r2SCAN run on trigonal Al3Ga2NiSc3 (P31m, trigonal), Ga-site Cu, 1 out of 6 finished: substitution energy E_sub = 0.8 eV
r2SCAN+D3(BJ)-ATM run on Zr2AgS4 (Fd-3m), Se substituting for S, 1 in 32 finished: substitution energy E_sub = 0.6 eV
MACE-MPA-0 (machine-learned potential) run on trigonal AlCoHf (P31m, trigonal), Co-site Ga (9-fold site), 1 out of 9 finished: substitution energy E_sub = 0.1 eV
LDA run on tetragonal Ga6HfZr (P4/mmm, tetragonal), Ga-site Sn (next to 8 Ga and 4 Hf), 1 out of 24 (remark: doubtful) finished: substitution energy E_sub = 1.0 eV
MACE-MPA-0 (machine-learned potential) run on monoclinic Cd3PbSe2Te2 (Cm, monoclinic), Se-site Sb (4-fold site), 1 out of 8 finished: substitution energy E_sub = 1.1 eV
rVV10 run on Ge4SSe3 (P21), Sb substituting for Se (site 1 of 3), 1 in 12 finished: substitution energy E_sub = 1.6 eV
PET-OMat-S+D3(BJ) (machine-learned potential) run on rhombohedral HTaTe2 (R3m, rhombohedral), Te-site Bi (site 2 of 2), 1 out of 32 finished: substitution energy E_sub = 1.3 eV
PBEsol run on wurtzite ZnTe (P63mc), Ni substituting for Zn, 1 in 18 finished: substitution energy E_sub = 1.5 eV